Computed values

We ran GFN1-xTB (tight binding) on trigonal WSSe (#164) (+2.4% uniaxial strain along [1-100]) and found that its frequency of the lowest Γ-point optical mode (negative values denote imaginary frequencies) is 21.77 cm-1.
We ran PBE on trigonal CdHgCa2S4 (#156) and found that its frequency of the lowest Γ-point optical mode (negative values denote imaginary frequencies) is 17.69 cm-1.